{"compound": "LaAuSn", "space_group": "P63mc", "method": "r2SCAN+rVV10", "bulk modulus B0 [GPa]": 79}
{"compound": "Tl2PbO2", "space_group": "Cmcm", "method": "r2SCAN+rVV10", "bulk modulus B0 [GPa]": 27}
{"compound": "VFeSb", "space_group": "F-43m", "method": "r2SCAN+rVV10", "bulk modulus B0 [GPa]": 72}
{"compound": "Yb3Ga4Al5", "space_group": "P4/mmm", "method": "r²SCAN", "bulk modulus B0 [GPa]": 72}